Calculated properties

crystal & space group & case & experiment & theory & remark & result \\
\hline
ZrTiBa$_2$O$_6$ & No. 123 & - & - & DFT (PBEsol) & - & D$_{calc}$ 6.213 g cm⁻³; mean NN distance 2.169 angstrom; a-axis length 4.096 angstrom; lattice constant c 8.121 angstrom; mean distance between the titanium site and the 6 closest atoms 2.010 angstrom \\
antiperovskite PdFe$_3$N & - & +3% biaxial strain in the (001) plane & - & DFT (PBEsol) & - & D$_{calc}$ 8.399 g cm⁻³; mean NN distance 2.066 angstrom; minimum first-shell distance around Fe 1.859 angstrom; first-shell Fe bond distance (max.) 1.957 angstrom; relative change in the (001) interplanar spacing -2.153 % \\
ordered In$_{0.25}$Ga$_{0.75}$Sb & No. 115 & - & - & DFT (PBEsol) & doubtful & D$_{calc}$ 5.596 g cm⁻³ \\
Pt$_3$NiCo$_2$ & No. 164 & - & - & DFT (PBE) & - & D$_{calc}$ 15.52 g cm⁻³; mean NN distance 2.578 angstrom; a-axis length 4.253 angstrom; lattice constant c 5.204 angstrom; mean distance between the platinum site and the 8 closest atoms 2.605 angstrom \\
Zr$_2$CN & No. 166 & - & - & DFT (PBE) & - & D$_{calc}$ 6.868 g cm⁻³; mean NN distance 2.323 angstrom; a-axis length 3.290 angstrom; lattice constant c 16.13 angstrom; mean distance between the zirconium site and the 6 closest atoms 2.327 angstrom \\
MoSeTe & No. 156 & - & - & rev-vdW-DF2 & - & D$_{calc}$ 7.349 g cm⁻³; mean NN distance 2.619 angstrom; a-axis length 3.391 angstrom; lattice constant c 6.863 angstrom; mean distance between the molybdenum site and the 6 closest atoms 2.655 angstrom \\
GaIn$_2$N$_2$As & No. 156 & - & - & DFT (PBEsol) & - & D$_{calc}$ 6.368 g cm⁻³; mean NN distance 2.149 angstrom; a-axis length 3.582 angstrom; lattice constant c 9.442 angstrom; mean distance between the nitrogen site and the 4 closest atoms 2.126 angstrom \\
Sn$_2$SiC$_3$ & No. 8 & - & - & DFT (PBEsol) & - & D$_{calc}$ 5.004 g cm⁻³; mean NN distance 1.882 angstrom; a-axis length 15.35 angstrom; lattice constant b 2.853 angstrom; lattice constant c 4.800 angstrom; interaxial angle β in the conventional cell 107.8 deg \\
ZrTi$_2$O$_6$ & No. 71 & - & ZrTi2O6 (srilankite, Pbcn): density 4.77 g/cm³ & r2SCAN meta-GGA & - & D$_{calc}$ 5.305 g cm⁻³; mean NN distance 2.078 angstrom; a-axis length 3.504 angstrom; lattice constant b 4.905 angstrom; lattice constant c 10.30 angstrom; mean distance between the titanium site and the 8 closest atoms 2.102 angstrom \\
4H-SiC & No. 186 & - & density 3.2 g/cm³ (4H), a = 3.073, c = 10.053 Å (4H, 300 K, X-ray diffraction) & DFT (PBE) & - & D$_{calc}$ 3.172 g cm⁻³; mean NN distance 1.894 angstrom; a-axis length 3.094 angstrom; lattice constant c 10.13 angstrom; minimum nearest-neighbour distance for Si 1.893 angstrom \\
ZrMnO$_3$ & No. 148 & - & - & DFT (PBEsol) & - & D$_{calc}$ 5.391 g cm⁻³; mean NN distance 2.053 angstrom; a-axis length 5.394 angstrom; lattice constant c 14.24 angstrom; mean distance between the zirconium site and the 6 closest atoms 2.111 angstrom \\
Ir2P & Fm-3m & - & density 16.163 g/cm³ (x-ray), a = 5.535 Å (antifluorite) & DFT (PBE) & - & D$_{calc}$ 15.80 g cm⁻³; mean NN distance 2.420 angstrom; a-axis length 5.590 angstrom; mean distance between the iridium site and the 4 closest atoms 2.420 angstrom \\